Q: What does PBE give for an Ag dopant on an Al site in A15 Mo₃Al in Pm3̄n (substituted fraction x = 1/8)?
A: The energy of substitution is 2.52 eV.

Q: What does PBE+D3(BJ) give for Ga substituting for Al in InAlN2 in I-42d (1 in 10) (remark: doubtful: it includes the strain energy of another functional's geometry)?
A: The energy of substitution is 1.88 eV.

Q: What does PBEsol give for an Y dopant on a Zr site in ordered Hf₀.₅Zr₀.₅O₂ in P4̄m2 (substituted fraction x = 1/4)?
A: The energy of substitution is 2.23 eV.

Task: estimate the PET-OMat-S+D3(BJ) (machine-learned potential) result for a Sb dopant on a Mo site (site 1 of 3) in WMo₃S₅Se₃ in Cm (substituted fraction x = 1/6).
Answer: energy of substitution 4.96 eV

Task: estimate the r2SCAN result for a Ge dopant on a P site (site 3 of 4) in ordered InP₀.₈As₀.₂ in Cm (substituted fraction x = 1/12) (remark: doubtful).
Answer: energy of substitution 1.53 eV

Task: estimate the PBE result for a S dopant on a Br site in B1 NaBr (substituted fraction x = 1/16).
Answer: energy of substitution 3.07 eV

Task: estimate the PET-OMat-S+D3(BJ) (machine-learned potential) result for a B dopant on a Si site in ZnSnSi₂O₇ in C2 (substituted fraction x = 1/6).
Answer: energy of substitution 3.73 eV

Task: estimate the SevenNet-l3i5 (machine-learned potential) result for a Pt dopant on a Pd site in pyrite PdSe₂ (substituted fraction x = 1/8).
Answer: energy of substitution 0.09 eV

Task: estimate the PBE+D3(BJ) result for a Ba dopant on a Rb site in ordered Cs₀.₅Rb₀.₅Cl in P4/mmm (+2% biaxial strain in the (001) plane, 1/8 doping) (remark: doubtful: it includes the strain energy of another functional's geometry).
Answer: energy of substitution 1.09 eV

Task: estimate the PET-MAD-S 1.6 (machine-learned potential) result for a P dopant on a S site in Na₄CaCS in P6̄m2 (substituted fraction x = 1/4).
Answer: energy of substitution 2.92 eV

Q: What does PET-OMat-S (machine-learned potential) give for Bi substituting for Si in La3Si2 in P4/mbm (1 in 12)?
A: The energy of substitution is -0.12 eV.

Q: What does LDA give for a Sn dopant on a Ga site in ordered Ga₀.₂₅Al₀.₇₅N in P4̄2m (-3% biaxial strain in the (001) plane, 1/4 doping) (remark: doubtful: it includes the strain energy of another functional's geometry)?
A: The energy of substitution is 3.68 eV.

Task: estimate the vdW-DF-cx result for Ga substituting for Si (site 3 of 5) in Sn2Si5Ge7 in Cm (1 in 15) (remark: doubtful: it includes the strain energy of another functional's geometry).
Answer: energy of substitution -0.36 eV

Q: What does PBE give for a Si dopant on a Sb site in a sheet of BiSbSeTe₂ (substituted fraction x = 1/4) (remark: doubtful: it includes the strain energy of another functional's geometry)?
A: The energy of substitution is 1.10 eV.

Q: What does PBEsol give for a Ga dopant on an Al site in Ti₂AlC MAX phase in P6₃/mmc (substituted fraction x = 1/8) (remark: doubtful: it includes the strain energy of another functional's geometry)?
A: The energy of substitution is -0.24 eV.

Q: What does PET-OMat-S (machine-learned potential) give for a Sc dopant on an Y site in YAuCu₄ in F4̄3m (substituted fraction x = 1/4)?
A: The energy of substitution is 0.16 eV.

Q: What does PBEsol give for a Bi dopant on a Te site in PbSnSeTe in R3m (substituted fraction x = 1/7) (remark: doubtful)?
A: The energy of substitution is 1.05 eV.

Q: What does MACE-MPA-0 (machine-learned potential) give for a Pd dopant on a Ni site in PtNiSi in Imm2 (+3% biaxial strain in the (110) plane, 1/8 doping)?
A: The energy of substitution is -0.18 eV.

Task: estimate the rVV10 result for P substituting for Se in MoSSe in P-6m2 (1 in 8).
Answer: energy of substitution 1.15 eV

Q: What does PBE+D3(BJ) give for an As dopant on a S site (next to 3 W) in TaWS₂Se₂ in P3m1 (substituted fraction x = 1/8)?
A: The energy of substitution is 1.97 eV.

Task: estimate the PBEsol result for a Si dopant on an Al site in B2 FeAl (substituted fraction x = 1/16) (remark: doubtful: it includes the strain energy of another functional's geometry).
Answer: energy of substitution -0.87 eV

Task: estimate the SevenNet-l3i5+D3(BJ) (machine-learned potential) result for a Ge dopant on a P site in GaAlPSb in R3m (substituted fraction x = 1/7).
Answer: energy of substitution 1.02 eV

Q: What does MACE-MPA-0 (machine-learned potential) give for an In dopant on a Sn site (site 2 of 2) in MgZnSn₂O₆ in R3 (substituted fraction x = 1/8)?
A: The energy of substitution is 1.19 eV.

Q: What does r2SCAN give for a Pd dopant on a Ni site in V₃Co₂NiSi₃ in P3m1 (substituted fraction x = 1/4) (remark: doubtful: it includes the strain energy of another functional's geometry)?
A: The energy of substitution is 0.67 eV.

Q: What does PBE give for a B dopant on a Ge site (site 9 of 15) in ordered Sn₀.₀₆₂₅Ge₀.₉₃₇₅ in Cm (substituted fraction x = 1/30)?
A: The energy of substitution is 0.94 eV.

Task: estimate the r2SCAN result for a Pb dopant on a Sc site in ordered Sc₀.₅Al₀.₅N in R3̄m (+2% equibiaxial strain in (0001) ∥ cubic {111}, replacing 1 in every 8) (remark: doubtful: it includes the strain energy of another functional's geometry).
Answer: energy of substitution 8.45 eV

Task: estimate the SevenNet-0 (machine-learned potential) result for an O dopant on a N site (site 1 of 2) in Hf₄CN₃ in R3̄m (substituted fraction x = 1/12).
Answer: energy of substitution -1.21 eV

Q: What does PBEsol give for a S dopant on a Cl site (site 2 of 4) in KFeCl₄ in P2₁/c (substituted fraction x = 1/16)?
A: The energy of substitution is 2.19 eV.

Q: What does PET-OMat-S (machine-learned potential) give for an Al dopant on a Ga site (3-fold site) in LuCoGa₅ in P4/mmm (substituted fraction x = 1/20)?
A: The energy of substitution is -0.10 eV.

Task: estimate the PET-MAD-S 1.6 (machine-learned potential) result for a Sc dopant on an Y site in C15 YIr₂ in Fd3̄m (substituted fraction x = 1/8).
Answer: energy of substitution 0.17 eV

Task: estimate the PBEsol result for a Fe dopant on a Zn site in ordered Mg₀.₅Zn₀.₅O in P3m1 (substituted fraction x = 1/9).
Answer: energy of substitution 1.58 eV

Task: estimate the PET-MAD-S 1.6 (machine-learned potential) result for In substituting for Si in Mo3Si in Fm-3m (1 in 8).
Answer: energy of substitution 1.72 eV